First-principles data

## hydroxylated monoclinic HfO2 (-111) facet with 2.3 terminal OH and 2.3 μ-OH groups per nm², Hf atom (in C4H13HfN2; bonded to H and 2 N, and to 2 O of the surface) of the adsorbed product of the step O-Hf(NMe2)3* → O-HfH(NMe2)2* + MeN=CH2 (earlier: Hf(NMe2)4 binds at O-H and loses NMe2 as HNMe2), coverage 0.76 per nm²
PBEsol ΔSCF on r2SCAN+rVV10 geometries results
remark: not checked against measurements; the product may have lower forms; less sure for a transition metal in a compound
core-level Hf 4f7/2 binding-energy shift (relative to Hf bonded to 4 N in gaseous Hf(NMe2)4): 0.34 eV